Relaxed structures from a DFT study of B on C's site next to Cl on C's site in SiC (P63mc)

They can include metastable forms and reference structures, such as a clean host or a free molecule. Learned potentials proposed many of the starting structures, and made any amorphous part.

A periodic cell (BC198ClSi200, charge +1, net moment 1 μB), relaxed in DD-r2SCAN (15.1% exact exchange):
400
Lattice="15.3472 0 0 -7.6736 13.291 0 0 0 20.0951" pbc="T T T"
C -0.004 0.005 1.882
C 3.068 -0.001 1.883
C 6.148 0.009 1.872
C 9.211 0.002 1.881
C 12.277 0.002 1.883
C -1.535 2.659 1.882
C 1.535 2.66 1.883
C 4.604 2.66 1.883
C 7.676 2.66 1.88
C 10.744 2.658 1.883
C -3.068 5.312 1.882
C 0.001 5.317 1.883
C 3.07 5.317 1.883
C 6.139 5.318 1.884
C 9.207 5.312 1.881
C 10.744 7.92 1.857
C -1.537 7.975 1.883
C 1.535 7.975 1.883
C 4.605 7.975 1.884
C 7.677 7.977 1.89
Si -4.602 9.749 1.857
C 0.011 10.638 1.872
C 3.071 10.635 1.88
C 6.134 10.636 1.881
C -3.018 10.663 1.855
C 9.16 10.662 1.857
Si -0.001 1.778 2.505
Si 3.07 1.777 2.51
Si 6.142 1.779 2.503
Si 9.209 1.773 2.509
Si 12.278 1.773 2.509
Si -1.531 4.428 2.505
Si 1.536 4.432 2.51
Si 4.603 4.432 2.51
Si 7.671 4.427 2.504
Si 10.744 4.427 2.506
Si -3.066 7.078 2.496
Si 0.003 7.088 2.51
Si 3.069 7.088 2.51
Si 6.136 7.087 2.51
Si 9.207 7.076 2.496
Si 1.541 9.748 2.503
Si 4.599 9.747 2.504
Si -1.513 9.751 2.487
Si 7.661 9.753 2.496
Si -6.147 12.414 2.496
Si -3.055 12.423 2.487
Si 0.005 12.408 2.504
Si 3.07 12.407 2.509
Si 6.135 12.409 2.506
Cl -4.635 9.73 4.349
C -0.002 1.784 4.4
C 3.068 1.773 4.402
C 6.143 1.789 4.396
C 9.208 1.774 4.402
C 12.278 1.773 4.403
C -1.526 4.424 4.4
C 1.536 4.432 4.401
C 4.602 4.432 4.401
C 7.664 4.424 4.398
C 10.743 4.426 4.404
C -3.057 7.071 4.406
C 0 7.088 4.402
C 3.069 7.087 4.401
C 6.138 7.089 4.404
C 9.191 7.065 4.406
C -1.493 9.742 4.376
C 1.55 9.743 4.396
C 4.594 9.743 4.398
C 7.644 9.745 4.406
C -6.148 12.426 4.406
C -3.053 12.445 4.376
C 0.006 12.409 4.401
C 3.07 12.405 4.402
C 6.134 12.408 4.404
Si 3.077 0.017 5.047
Si 6.169 0.042 5.033
Si 9.214 0.004 5.029
Si 12.27 0.005 5.028
Si 15.317 0.038 5.034
Si 1.536 2.666 5.028
Si 4.603 2.664 5.027
Si 7.676 2.659 5.027
Si 10.743 2.65 5.028
Si 13.81 2.658 5.028
Si 0.006 5.315 5.028
Si 3.069 5.317 5.026
Si 6.132 5.314 5.027
Si 9.189 5.269 5.033
Si 12.295 5.273 5.034
Si -1.517 7.973 5.047
Si 1.539 7.972 5.027
Si 4.598 7.972 5.027
Si 7.655 7.965 5.045
Si 0.051 10.639 5.033
Si 3.07 10.636 5.027
Si 6.088 10.641 5.033
Si -2.759 10.813 5.137
Si 10.74 7.646 5.156
Si 8.922 10.796 5.156
C 3.05 0.033 6.916
C 6.158 0.03 6.913
C 9.212 0.003 6.911
C 12.275 0.002 6.912
C 15.337 0.007 6.915
C -1.536 2.658 6.91
C 1.529 2.667 6.909
C 4.603 2.662 6.909
C 7.677 2.665 6.909
C 10.742 2.656 6.912
C 0.004 5.308 6.909
C 3.069 5.317 6.908
C 6.136 5.316 6.909
C 9.202 5.302 6.915
C 12.278 5.306 6.915
C -1.516 7.942 6.916
C 10.727 7.929 6.944
C 1.537 7.973 6.909
C 4.602 7.974 6.909
C 7.666 7.971 6.916
B -3.079 10.628 6.946
C 0.035 10.635 6.913
C 3.076 10.633 6.909
C 6.122 10.636 6.915
C 9.16 10.643 6.944
Si 1.526 0.906 7.546
Si 4.607 0.892 7.545
Si 7.681 0.899 7.545
Si 10.741 0.886 7.544
Si 13.803 0.893 7.547
Si 0 3.545 7.542
Si 3.068 3.547 7.54
Si 6.138 3.544 7.541
Si 9.205 3.533 7.547
Si 12.278 3.534 7.547
Si -1.522 6.187 7.546
Si 1.536 6.201 7.54
Si 4.601 6.201 7.541
Si 7.666 6.193 7.547
Si 0.006 8.862 7.545
Si 3.068 8.861 7.541
Si 6.126 8.861 7.547
Si 1.549 11.52 7.545
Si 4.592 11.523 7.547
Si 10.735 6.154 7.579
Si -3.048 8.82 7.564
Si 9.19 8.851 7.557
Si -1.493 11.544 7.569
Si 7.627 11.538 7.579
Si -4.629 11.559 7.564
C 1.529 0.891 9.432
C 4.603 0.885 9.432
C 7.676 0.89 9.432
C 10.742 0.886 9.431
C 13.809 0.888 9.432
C -0.002 3.544 9.429
C 3.068 3.545 9.428
C 6.138 3.544 9.428
C 9.207 3.542 9.433
C 12.276 3.541 9.432
C -1.534 6.196 9.432
C 1.534 6.202 9.428
C 4.603 6.203 9.428
C 7.673 6.201 9.431
C 10.74 6.191 9.447
C -0.002 8.862 9.432
C 3.068 8.861 9.428
C 6.137 8.862 9.431
C 9.209 8.862 9.433
C 1.538 11.52 9.432
C 4.601 11.52 9.433
C 7.661 11.523 9.447
C -3.071 8.838 9.452
C -4.625 11.53 9.452
C -1.518 11.529 9.457
Si -3.071 10.633 10.038
Si -0.004 0.008 10.06
Si 3.064 0.005 10.061
Si 6.142 0.004 10.061
Si 9.208 0 10.054
Si 12.274 0.001 10.056
Si -1.535 2.659 10.055
Si 1.533 2.661 10.054
Si 4.603 2.658 10.052
Si 7.671 2.658 10.055
Si 10.742 2.656 10.056
Si -3.065 5.31 10.06
Si 0.001 5.315 10.054
Si 3.068 5.316 10.051
Si 6.135 5.315 10.053
Si 9.202 5.309 10.062
Si -1.534 7.969 10.061
Si 1.533 7.975 10.052
Si 4.6 7.974 10.053
Si 7.67 7.973 10.055
Si 10.744 7.969 10.064
Si 0.005 10.635 10.061
Si 3.067 10.633 10.055
Si 6.129 10.632 10.062
Si 9.204 10.638 10.064
C -0.002 0.002 11.938
C 3.067 0.005 11.939
C 6.139 0.005 11.94
C 9.208 0 11.935
C 12.276 0 11.936
C -1.536 2.659 11.935
C 1.534 2.66 11.934
C 4.603 2.66 11.933
C 7.672 2.659 11.936
C 10.742 2.658 11.936
C -3.069 5.315 11.938
C 0 5.316 11.934
C 3.069 5.317 11.933
C 6.137 5.316 11.933
C 9.205 5.315 11.939
C -1.532 7.972 11.939
C 1.535 7.974 11.933
C 4.602 7.974 11.933
C 7.671 7.974 11.934
C 10.738 7.972 11.94
C -3.071 10.633 11.928
C 0.003 10.631 11.94
C 3.069 10.632 11.936
C 6.135 10.632 11.939
C 9.203 10.631 11.94
Si 0 1.775 12.565
Si 3.069 1.776 12.564
Si 6.137 1.774 12.565
Si 9.207 1.772 12.564
Si 12.277 1.772 12.564
Si -1.533 4.43 12.565
Si 1.535 4.431 12.563
Si 4.602 4.431 12.562
Si 7.67 4.429 12.565
Si 10.742 4.429 12.565
Si -3.069 7.088 12.564
Si 0.002 7.087 12.564
Si 3.068 7.088 12.562
Si 6.135 7.087 12.561
Si 9.205 7.087 12.566
Si -4.604 9.748 12.561
Si -1.536 9.747 12.56
Si 1.535 9.745 12.565
Si 4.601 9.746 12.565
Si 7.67 9.746 12.566
Si -6.14 12.407 12.564
Si -3.07 12.405 12.56
Si -0.001 12.405 12.564
Si 3.068 12.405 12.564
Si 6.137 12.406 12.565
C -3.069 7.088 14.45
C 6.136 7.088 14.449
C -4.605 9.747 14.449
C -1.535 9.747 14.448
C -3.07 12.406 14.448
C 0 1.774 14.452
C 3.069 1.777 14.45
C 6.138 1.775 14.452
C 9.207 1.773 14.452
C 12.277 1.773 14.452
C -1.534 4.43 14.452
C 1.535 4.431 14.452
C 4.603 4.431 14.451
C 7.671 4.431 14.452
C 10.742 4.43 14.452
C 0.003 7.087 14.45
C 3.069 7.088 14.451
C 9.205 7.088 14.451
C 1.536 9.745 14.452
C 4.602 9.746 14.452
C 7.671 9.746 14.451
C -6.14 12.407 14.45
C 0 12.406 14.452
C 3.069 12.405 14.452
C 6.138 12.405 14.452
Si -0.001 0.002 15.069
Si 3.069 0.004 15.064
Si 6.138 0.002 15.067
Si 9.208 0.001 15.071
Si 12.277 0 15.072
Si -1.535 2.659 15.072
Si 1.535 2.66 15.071
Si 4.603 2.66 15.072
Si 7.672 2.659 15.072
Si 10.742 2.658 15.072
Si -3.069 5.316 15.069
Si 0.001 5.317 15.071
Si 3.069 5.317 15.072
Si 6.137 5.317 15.071
Si 9.206 5.316 15.07
Si -4.605 7.974 15.066
Si -1.532 7.974 15.064
Si 1.536 7.974 15.072
Si 4.603 7.974 15.071
Si 7.669 7.973 15.067
Si -6.14 10.633 15.066
Si -3.069 10.634 15.065
Si 0.001 10.632 15.067
Si 3.069 10.632 15.072
Si 6.136 10.632 15.07
C 3.069 0.007 16.945
C 6.139 0.004 16.95
C -4.605 7.973 16.948
C -1.53 7.972 16.945
C 7.668 7.972 16.947
C -6.141 10.634 16.948
C -3.068 10.635 16.947
C 0.003 10.632 16.95
C -0.001 0.004 16.951
C 9.209 0.001 16.954
C 12.278 0.001 16.955
C -1.535 2.659 16.956
C 1.534 2.66 16.955
C 4.604 2.661 16.956
C 7.673 2.66 16.955
C 10.743 2.659 16.955
C -3.067 5.315 16.951
C 0.001 5.316 16.955
C 3.069 5.317 16.956
C 6.138 5.317 16.956
C 9.206 5.315 16.952
C 1.536 7.974 16.956
C 4.603 7.975 16.956
C 3.07 10.633 16.955
C 6.136 10.632 16.952
Si 1.534 0.888 17.578
Si 4.604 0.888 17.577
Si 7.675 0.888 17.578
Si 10.743 0.887 17.581
Si 13.812 0.887 17.581
Si 0 3.545 17.582
Si 3.069 3.546 17.582
Si 6.139 3.545 17.582
Si 9.208 3.544 17.58
Si 12.278 3.544 17.581
Si -1.534 6.202 17.578
Si 1.535 6.203 17.582
Si 4.603 6.203 17.582
Si 7.672 6.202 17.579
Si 10.743 6.197 17.571
Si -3.063 8.858 17.563
Si 0.001 8.861 17.577
Si 3.069 8.861 17.582
Si 6.137 8.861 17.579
Si 9.202 8.858 17.564
Si -4.604 11.527 17.563
Si -1.529 11.523 17.569
Si 1.536 11.52 17.578
Si 4.603 11.52 17.58
Si 7.668 11.523 17.571
C -3.052 8.852 19.446
C 9.191 8.851 19.448
C -4.604 11.54 19.446
C 1.533 0.89 19.471
C 4.606 0.889 19.471
C 7.677 0.889 19.469
C 10.744 0.887 19.473
C 13.812 0.888 19.472
C 0 3.545 19.474
C 3.069 3.545 19.474
C 6.139 3.545 19.474
C 9.209 3.544 19.472
C 12.278 3.544 19.472
C -1.533 6.2 19.471
C 1.535 6.203 19.474
C 4.604 6.203 19.474
C 7.673 6.201 19.474
C 10.743 6.193 19.456
C 0.003 8.861 19.471
C 3.07 8.862 19.474
C 6.137 8.862 19.474
C -1.525 11.525 19.453
C 1.538 11.521 19.469
C 4.604 11.521 19.472
C 7.665 11.525 19.456
Si -4.603 7.977 20.045
Si -6.137 10.633 20.045
Si -3.069 10.634 20.045
Si -0.002 0.001 20.084
Si 3.069 0.007 20.08
Si 6.144 0.002 20.08
Si 9.21 0.002 20.089
Si 12.278 0.001 20.09
Si -1.535 2.659 20.09
Si 1.534 2.66 20.091
Si 4.605 2.66 20.09
Si 7.675 2.659 20.088
Si 10.744 2.659 20.09
Si -3.07 5.315 20.084
Si 0.001 5.316 20.091
Si 3.069 5.317 20.092
Si 6.138 5.316 20.091
Si 9.21 5.315 20.084
Si -1.53 7.972 20.08
Si 1.536 7.975 20.09
Si 4.603 7.975 20.091
Si 7.67 7.973 20.083
Si 0.004 10.637 20.08
Si 3.07 10.635 20.088
Si 6.138 10.636 20.084

A periodic cell (BC198ClSi200), relaxed in DD-r2SCAN (15.1% exact exchange):
400
Lattice="15.3472 0 0 -7.6736 13.291 0 0 0 20.0951" pbc="T T T"
Si 6.139 0 -0.001
Si 9.209 0 -0.001
Si 7.674 2.659 -0.001
Si 6.139 5.318 -0.001
Si 9.208 5.318 -0.002
Si -4.605 7.975 -0.002
Si 4.605 7.975 -0.001
Si 7.673 7.975 0
Si -3.07 10.632 -0.001
Si 0 10.633 -0.002
Si 3.07 10.632 -0.001
Si 6.139 10.632 -0.001
Si 9.207 10.632 -0.001
C 6.139 0 1.881
C 9.209 0 1.881
C -1.535 2.657 1.872
C 1.539 2.658 1.87
C 4.607 2.659 1.877
C 7.674 2.659 1.881
C 10.739 2.66 1.873
C 0.003 5.32 1.869
C 3.072 5.318 1.877
C 6.14 5.317 1.882
C 9.207 5.317 1.882
C 12.273 5.319 1.871
C -4.605 7.975 1.882
C -1.537 7.976 1.877
C 1.537 7.977 1.877
C 4.605 7.975 1.883
C 7.673 7.974 1.884
C -6.139 10.631 1.883
C -3.07 10.633 1.882
C 0 10.634 1.881
C 3.07 10.633 1.882
C 6.139 10.632 1.884
C -4.604 13.288 1.879
C 4.604 13.286 1.875
C 7.674 13.285 1.873
Si 0.004 1.766 2.49
Si 3.075 1.769 2.496
Si 6.141 1.772 2.507
Si 9.209 1.772 2.509
Si 12.27 1.768 2.495
Si -1.538 4.437 2.489
Si 1.536 4.432 2.493
Si 4.606 4.43 2.506
Si 7.674 4.431 2.51
Si 10.743 4.43 2.507
Si -3.071 7.089 2.508
Si 0 7.095 2.497
Si 3.07 7.09 2.508
Si 6.139 7.089 2.512
Si 9.209 7.089 2.512
Si -4.604 9.746 2.511
Si -1.535 9.747 2.508
Si 1.535 9.748 2.508
Si 4.604 9.747 2.512
Si 7.673 9.746 2.512
Si -6.139 12.403 2.508
Si -3.068 12.403 2.509
Si 0.001 12.406 2.508
Si 3.069 12.404 2.51
Si 6.138 12.405 2.509
C 0.014 1.762 4.366
C 3.085 1.765 4.386
C 6.142 1.771 4.397
C 9.206 1.772 4.398
C 12.261 1.762 4.37
C -1.536 4.447 4.364
C 1.537 4.431 4.386
C 4.607 4.429 4.396
C 7.674 4.43 4.401
C 10.742 4.429 4.397
C -3.071 7.091 4.397
C 0.002 7.105 4.385
C 3.07 7.089 4.399
C 6.138 7.089 4.403
C 9.209 7.089 4.402
C -4.603 9.746 4.4
C -1.535 9.749 4.397
C 1.535 9.749 4.396
C 4.604 9.746 4.402
C 7.673 9.746 4.403
C -6.137 12.402 4.4
C -3.067 12.403 4.399
C 0 12.407 4.396
C 3.068 12.402 4.399
C 6.139 12.405 4.402
Si 6.141 -0.001 5.019
Si 9.208 0 5.02
Si 12.274 0 5.022
Si 1.552 2.645 4.968
Si 4.613 2.657 5.014
Si 7.675 2.657 5.019
Si 10.742 2.656 5.02
Si 13.803 2.654 4.967
Si -0.003 5.339 4.972
Si 3.074 5.317 5.012
Si 6.141 5.317 5.021
Si 9.21 5.316 5.022
Si 12.276 5.317 5.015
Si -4.603 7.975 5.024
Si -1.538 7.979 5.019
Si 1.537 7.982 5.02
Si 4.604 7.975 5.025
Si 7.674 7.974 5.024
Si -6.138 10.629 5.022
Si -3.068 10.631 5.021
Si 0 10.637 5.016
Si 3.067 10.632 5.023
Si 6.138 10.632 5.024
Si -7.673 13.29 5.018
Si -4.6 13.284 5.015
C 6.14 -0.001 6.904
C 9.205 -0.001 6.905
B 13.785 2.64 6.899
C 1.58 2.653 6.878
C 4.613 2.655 6.903
C 7.664 2.657 6.904
C 10.709 2.658 6.908
C 3.078 5.315 6.898
C 6.139 5.316 6.906
C 9.204 5.317 6.908
C 12.255 5.34 6.9
C 0.021 5.356 6.876
C -4.606 7.982 6.909
C -1.532 7.976 6.901
C 1.536 7.981 6.901
C 4.601 7.974 6.909
C 7.673 7.973 6.908
C -6.134 10.623 6.907
C -3.066 10.632 6.905
C -0.001 10.64 6.894
C 3.062 10.623 6.906
C 6.138 10.626 6.909
C -4.6 13.289 6.904
C 4.587 13.259 6.909
C 7.688 13.259 6.912
Si 0.016 3.557 7.175
Si 13.808 0.841 7.529
Si 1.535 0.872 7.516
Si 4.61 0.882 7.53
Si 7.673 0.885 7.533
Si 10.741 0.884 7.531
Si 3.093 3.547 7.516
Si 6.143 3.545 7.531
Si 9.194 3.543 7.53
Si 12.239 3.564 7.528
Si -1.55 6.203 7.527
Si 1.553 6.218 7.527
Si 4.608 6.205 7.535
Si 7.673 6.203 7.535
Si 10.736 6.214 7.535
Si -3.066 8.86 7.547
Si 0 8.873 7.531
Si 3.064 8.861 7.548
Si 6.137 8.856 7.537
Si 9.21 8.857 7.537
Si -4.601 11.51 7.531
Si -1.533 11.518 7.534
Si 1.532 11.518 7.534
Si 4.592 11.503 7.532
Si 7.68 11.5 7.534
C 13.796 0.829 9.447
C 1.544 0.853 9.424
C 4.608 0.882 9.426
C 7.672 0.888 9.427
C 10.738 0.883 9.431
C 3.096 3.538 9.423
C 6.146 3.547 9.424
C 9.192 3.548 9.426
C 12.23 3.548 9.448
C -1.591 6.208 9.397
C 1.59 6.214 9.397
C 4.606 6.199 9.426
C 7.671 6.202 9.426
C 10.736 6.202 9.428
C -3.065 8.867 9.433
C -0.001 8.907 9.404
C 3.062 8.866 9.435
C 6.137 8.854 9.427
C 9.208 8.856 9.427
C -4.602 11.505 9.424
C -1.538 11.525 9.425
C 1.536 11.525 9.426
C 4.597 11.499 9.426
C 7.674 11.509 9.428
Cl 0.02 3.561 9.469
Si 6.14 5.322 10.05
Si 9.204 5.322 10.049
Si -4.595 7.978 10.049
Si 4.592 7.978 10.049
Si 7.672 7.972 10.048
Si -3.064 10.624 10.049
Si -0.001 10.646 10.046
Si 6.134 10.621 10.048
Si 9.21 10.621 10.05
Si 13.523 2.484 10.149
Si 4.645 2.649 10.054
Si 7.671 2.656 10.05
Si 10.696 2.651 10.061
Si 3.074 5.328 10.055
Si 12.266 5.327 10.061
Si -1.493 7.981 10.083
Si 1.49 7.984 10.085
Si 3.061 10.623 10.051
Si 4.571 13.245 10.06
Si -4.575 13.251 10.052
Si -1.529 13.286 10.05
Si 1.529 13.287 10.05
Si 7.669 13.262 10.067
Si 1.816 2.488 10.166
Si -0.001 6.014 10.309
C 6.139 0.001 11.935
C 9.204 0.001 11.936
C 13.793 2.641 11.948
C 4.611 2.656 11.937
C 7.671 2.658 11.934
C 10.729 2.655 11.944
C -3.07 5.321 11.94
C 3.067 5.317 11.934
C 6.138 5.315 11.933
C 9.206 5.315 11.933
C 4.609 7.973 11.933
C 7.673 7.973 11.932
C 10.736 7.974 11.934
C -6.138 10.63 11.933
C -3.073 10.641 11.934
C -0.001 10.636 11.936
C 3.07 10.641 11.936
C 6.137 10.629 11.933
C -4.599 13.285 11.936
C 4.593 13.282 11.943
C 7.676 13.282 11.94
C 1.554 2.64 11.959
C -0.001 5.282 11.999
C -1.575 8.009 11.966
C 1.573 8.008 11.967
Si -0.001 7.125 12.506
Si -0.003 1.754 12.569
Si 3.101 1.751 12.593
Si 6.145 1.769 12.568
Si 9.198 1.768 12.571
Si 12.244 1.752 12.59
Si -1.541 4.434 12.572
Si 1.537 4.435 12.575
Si 4.606 4.433 12.564
Si 7.673 4.431 12.563
Si 10.739 4.433 12.566
Si -3.076 7.104 12.574
Si 3.074 7.103 12.572
Si 6.139 7.09 12.56
Si 9.206 7.09 12.56
Si -4.6 9.744 12.562
Si 4.598 9.744 12.562
Si 7.673 9.743 12.561
Si -1.545 9.758 12.575
Si 1.542 9.758 12.576
Si -6.134 12.394 12.568
Si -3.064 12.4 12.566
Si -0.001 12.402 12.564
Si 3.06 12.399 12.569
Si 6.132 12.394 12.567
C -0.001 1.773 14.449
C -0.001 7.102 14.443
C 3.074 1.768 14.465
C 6.139 1.772 14.455
C 9.205 1.771 14.457
C 12.272 1.769 14.463
C -1.541 4.427 14.455
C 1.539 4.428 14.456
C 4.605 4.429 14.452
C 7.672 4.43 14.452
C 10.74 4.43 14.454
C -3.072 7.088 14.461
C 3.071 7.087 14.459
C 6.138 7.089 14.451
C 9.207 7.089 14.451
C -4.603 9.747 14.452
C 4.602 9.747 14.452
C 7.673 9.746 14.451
C -1.535 9.757 14.462
C 1.532 9.756 14.463
C -6.138 12.404 14.454
C -3.069 12.406 14.455
C -0.001 12.408 14.455
C 3.066 12.405 14.457
C 6.137 12.404 14.454
Si 6.139 0 15.076
Si 9.205 -0.001 15.077
Si -1.537 2.661 15.076
Si 1.535 2.661 15.077
Si 4.609 2.66 15.079
Si 7.672 2.66 15.076
Si 10.736 2.66 15.078
Si -0.001 5.332 15.06
Si 3.071 5.318 15.076
Si 6.139 5.318 15.072
Si 9.206 5.318 15.072
Si 12.274 5.318 15.076
Si -4.604 7.974 15.074
Si -1.529 7.977 15.069
Si 1.527 7.977 15.068
Si 4.603 7.974 15.074
Si 7.673 7.973 15.072
Si -3.069 10.633 15.077
Si -0.001 10.637 15.08
Si 3.067 10.632 15.077
Si 6.137 10.629 15.073
Si 9.209 10.629 15.073
Si -4.602 13.285 15.081
Si 4.6 13.285 15.079
Si 7.673 13.288 15.074
C 0 5.318 16.949
C 0 0 16.954
C 6.138 0 16.958
C 9.207 0 16.959
C -1.535 2.657 16.955
C 1.534 2.657 16.955
C 4.605 2.659 16.958
C 7.672 2.659 16.957
C 10.741 2.658 16.958
C 3.07 5.316 16.957
C 6.139 5.317 16.955
C 9.207 5.317 16.955
C 12.276 5.316 16.957
C -4.606 7.976 16.957
C -1.536 7.977 16.956
C 1.536 7.977 16.956
C 4.605 7.975 16.957
C 7.673 7.975 16.956
C -6.139 10.632 16.956
C -3.071 10.634 16.959
C -0.001 10.635 16.962
C 3.07 10.634 16.959
C 6.138 10.632 16.955
C -4.604 13.29 16.959
C 4.604 13.29 16.958
Si 1.534 0.885 17.583
Si 4.605 0.886 17.586
Si 7.673 0.886 17.586
Si 10.742 0.886 17.585
Si 13.812 0.885 17.583
Si -0.001 3.548 17.579
Si 3.07 3.546 17.583
Si 6.139 3.546 17.585
Si 9.206 3.546 17.584
Si 12.277 3.546 17.583
Si -1.535 6.205 17.58
Si 1.534 6.205 17.579
Si 4.604 6.204 17.584
Si 7.673 6.204 17.584
Si 10.741 6.204 17.583
Si -3.07 8.861 17.584
Si 0 8.861 17.583
Si 3.069 8.861 17.584
Si 6.139 8.86 17.585
Si 9.207 8.86 17.585
Si -4.605 11.517 17.586
Si -1.536 11.519 17.587
Si 1.535 11.519 17.587
Si 4.604 11.517 17.586
Si 7.673 11.517 17.582
C 1.534 0.885 19.47
C 4.604 0.886 19.473
C 7.673 0.887 19.474
C 10.743 0.886 19.472
C 13.813 0.885 19.47
C 0 3.545 19.467
C 3.071 3.545 19.47
C 6.139 3.546 19.473
C 9.207 3.546 19.471
C 12.277 3.544 19.469
C -1.535 6.203 19.469
C 1.536 6.204 19.468
C 4.606 6.204 19.473
C 7.673 6.203 19.473
C 10.74 6.204 19.471
C -3.071 8.861 19.473
C 0 8.861 19.473
C 3.071 8.861 19.473
C 6.139 8.861 19.474
C 9.207 8.861 19.474
C -4.605 11.518 19.474
C -1.536 11.519 19.475
C 1.535 11.519 19.475
C 4.605 11.517 19.472
C 7.673 11.517 19.47
Si -1.535 2.658 20.087
Si 1.536 2.659 20.085
Si 4.605 2.659 20.09
Si 10.741 2.659 20.089
Si -3.072 5.318 20.087
Si 0.001 5.319 20.084
Si 3.07 5.318 20.089
Si -1.536 7.975 20.09
Si 1.536 7.976 20.09
Si -4.605 13.289 20.091
Si 4.604 13.289 20.09
Si 7.673 13.288 20.088
